First-principles data

Task: estimate the r2SCAN+rVV10 result for Dy2Ge6Se9 in R-3m.
Answer: ΔH_f -0.71 eV atom⁻¹

Q: What does HSE06 with spin-orbit coupling where it matters, over all directions give for GaAs5 in Pbam (carriers: electrons)?
A: The average electron effective mass is 0.30 m0.

Task: estimate the hybrid DFT (HSE06) result for ThY2Si12O4 in R-3m.
Answer: computed lowest direct bandgap 2.07 eV

Q: What does hybrid DFT (HSE06) give for AuBiTe in C2/c?
A: The computed lowest direct bandgap is 0.63 eV.

Q: What does r2SCAN+rVV10 give for Hf2Pb3O9F2 in C2/c?
A: The ΔH_f is -2.26 eV atom⁻¹.

Q: What does DFT-PBEsol give for ordered YSe0.2S0.8 in I4/m?
A: The room-temperature resistivity is 25.3 μΩ·cm.

Q: What does isotropic Eliashberg theory in PBEsol give for CoScB4 in Pbam?
A: The T_c (isotropic Migdal–Eliashberg) is 0.3 K.

Q: What does linear response in r2SCAN give for TiAl4C4 in P-3m1 (spin-orbit: if heavy)?
A: The electron-phonon coupling constant is 0.26.

Task: estimate the DFT (r2SCAN) result for Ti5ON4 in P63/mmc.
Answer: magnetic moment per atom 0.00 μB/atom

Task: estimate the r2SCAN+rVV10 result for Cd2AsI in I-42d.
Answer: calculated density 5.32 g/cm3, decomposition energy (negative if stable) 21 meV/atom and cohesive energy E_c 2.14 eV atom⁻¹

Q: What does PBEsol, with HSE06's band energies give for BaO in P63/mmc (carriers: electrons)?
A: The best-axis electron mobility from a full-matrix-element calculation is 49 cm2/V·s, the μ_n in the basal plane of a hexagonal, trigonal or tetragonal structure is 49 cm2/V·s, the electron mobility along the c axis of a tetragonal, trigonal or hexagonal crystal is 34 cm2/V·s, the n-type weighted mobility μ_n(m_d*/m_0)^(3/2) is 12 cm2/V·s, the τ_m (electrons) is 11 fs and the absolute value of the Seebeck coefficient S at n = 10¹⁸ cm⁻³ (n-type, same model) is 340 uV/K.

Q: What does r2SCAN+rVV10 give for ZnHgSiSe4 in I-4?
A: The magnetic moment per atom is 0.00 μB/atom.